Calculations on Cs2AgAuCd2Se4 [No. 12] with HSE06 (remark: doubtful: it includes the strain energy of another functional's geometry) yield a mixing energy relative to CsAuCdSe2 and CsAgCdSe2 in the Cmme structure of -2.532 meV/atom.